Compound  Space group  Functional  Remark  Alloy formation enthalpy from the I4/mmm parent compounds Mg2LaPd2 and Li2LaPd2 [meV per atom]
Li3MgLa2Pd4  C222  GGA-PBEsol  doubtful  -12.26